Calculated properties

Formula; Space group; Theory; Result
Cr2S4Sc; Imma; r²SCAN; "nearest-neighbour bond length d(Cr–S) 2.37 Å; nearest-neighbour bond length d(Sc–S) 2.54 Å"
Cr2ScSe6Tl3; C2/m; r²SCAN; "nearest-neighbour bond length d(Cr–Se) 2.58 Å; nearest-neighbour bond length d(Sc–Se) 2.70 Å; nearest-neighbour bond length d(Tl–Se) 3.23 Å"
Bi3PdSr; Pmn21; r2SCAN+rVV10; "nearest-neighbour bond length d(Pd–Bi) 2.72 Å; nearest-neighbour bond length d(Sr–Pd) 3.27 Å"
B3H8Rb; Cmcm; r²SCAN; "nearest-neighbour bond length d(B–H) 1.20 Å; nearest-neighbour bond length d(Rb–H) 2.89 Å"
Ca5Mg4Y; Pmmm; r²SCAN; "nearest-neighbour bond length d(Ca–Mg) 3.41 Å; Y–Y nearest-neighbor distance 3.64 Å"
AuCuMg3Y3Zn; P-6; r²SCAN; "nearest-neighbour bond length d(Mg–Cu) 2.72 Å; nearest-neighbour bond length d(Mg–Zn) 2.93 Å; nearest-neighbour bond length d(Mg–Au) 2.95 Å; nearest-neighbour bond length d(Y–Au) 3.03 Å"
V4O5F7; P1; r2SCAN+U; "nearest-neighbour bond length d(V–O) 1.61 Å; nearest-neighbour bond length d(V–F) 1.86 Å"
TiTaN; P4/mmm; r²SCAN; "nearest-neighbour bond length d(Ti–N) 2.07 Å; nearest-neighbour bond length d(Ta–N) 2.21 Å"
AlBr8Nb; Cmcm; r2SCAN+rVV10; "nearest-neighbour bond length d(Al–Br) 2.26 Å; nearest-neighbour bond length d(Nb–Br) 2.39 Å"
As5La4Zr; I4; r2SCAN+rVV10; "nearest-neighbour bond length d(Zr–As) 2.82 Å; nearest-neighbour bond length d(La–As) 2.99 Å"
Sc3Ni3Zn8; Immm; r²SCAN; "nearest-neighbour bond length d(Ni–Zn) 2.38 Å; Zn–Zn nearest-neighbor distance 2.44 Å; nearest-neighbour bond length d(Sc–Ni) 2.68 Å; nearest-neighbour bond length d(Sc–Zn) 2.85 Å"
Ba2Sn3; Cmce; r²SCAN; "Sn–Sn nearest-neighbor distance 3.05 Å; nearest-neighbour bond length d(Ba–Sn) 3.61 Å"
Fe6P4Zn; Amm2; r²SCAN; "nearest-neighbour bond length d(Fe–P) 2.18 Å; nearest-neighbour bond length d(Zn–P) 2.63 Å"
BiO4Y; P21/c; r²SCAN; "nearest-neighbour bond length d(Bi–O) 2.06 Å; nearest-neighbour bond length d(Y–O) 2.23 Å"
AlHfPtRh; I-4m2; r²SCAN; "nearest-neighbour bond length d(Hf–Pt) 2.77 Å; nearest-neighbour bond length d(Hf–Rh) 2.77 Å; nearest-neighbour bond length d(Rh–Al) 2.77 Å"
CuS3ScSn; P21/m; r²SCAN; "nearest-neighbour bond length d(Cu–S) 2.29 Å; nearest-neighbour bond length d(Sc–S) 2.61 Å; nearest-neighbour bond length d(Sn–S) 2.69 Å"
BaInSn4; F-43m; r²SCAN; "Sn–Sn nearest-neighbor distance 3.16 Å; nearest-neighbour bond length d(Ba–Sn) 3.73 Å; nearest-neighbour bond length d(In–Sn) 3.74 Å"
K3NbS2Te2; Fmm2; r2SCAN+rVV10; "nearest-neighbour bond length d(Nb–S) 2.25 Å; nearest-neighbour bond length d(Nb–Te) 2.66 Å; nearest-neighbour bond length d(K–S) 3.19 Å"
C14H14O4; P21; r2SCAN+rVV10; "nearest-neighbour bond length d(C–H) 1.08 Å; nearest-neighbour bond length d(C–O) 1.21 Å; C–C nearest-neighbor distance 1.39 Å"
Hg2O2HBr; Cmmm; r²SCAN; "nearest-neighbour bond length d(O–H) 1.18 Å; nearest-neighbour bond length d(Hg–O) 2.00 Å; nearest-neighbour bond length d(Hg–Br) 3.38 Å"
ordered Rb2Ge0.5Si0.5O3; Cm; r²SCAN; "nearest-neighbour bond length d(Si–O) 1.60 Å; nearest-neighbour bond length d(Ge–O) 1.71 Å; nearest-neighbour bond length d(Rb–O) 2.78 Å"
CuIrMnS4; Imma; r²SCAN; "nearest-neighbour bond length d(Cu–S) 2.27 Å; nearest-neighbour bond length d(Ir–S) 2.37 Å; nearest-neighbour bond length d(Mn–S) 2.38 Å"
AlCu5Pd4; P-1; r²SCAN; "nearest-neighbour bond length d(Pd–Al) 2.50 Å; Cu–Cu nearest-neighbor distance 2.54 Å"
Cl6Fr2TlY; Fm-3m; r2SCAN+rVV10; "nearest-neighbour bond length d(Y–Cl) 2.62 Å; nearest-neighbour bond length d(Tl–Cl) 3.02 Å; nearest-neighbour bond length d(Fr–Cl) 3.99 Å"